First-principles data

| Crystal | System | Functional | Remark | Franck–Condon energy EFC in final charge state +1, from the ground-state geometry of initial charge state 0 [eV] | Huang–Rhys factor for lattice relaxation after the charge-state change 0 → +1, evaluated in charge state +1 | Effective vibrational energy ħΩ of the charge +1 state along the +1/0 configuration coordinate [meV] | Franck–Condon energy EFC in final charge state 0, from the ground-state geometry of initial charge state +1 [eV] | Huang–Rhys factor for lattice relaxation after the charge-state change +1 → 0, evaluated in charge state 0 | Effective vibrational energy ħΩ of the charge 0 state along the +1/0 configuration coordinate [meV] |
|---|---|---|---|---|---|---|---|---|---|
| monoclinic hafnium oxide | titanium at an interstitial site, total magnetization (μB): 1 for q = +1, 0 for q = 0 | r2SCAN meta-GGA | the spin is unsure; such values missed their lab check | 0.71 | 19 | 28 | 0.64 | 17 | 27 |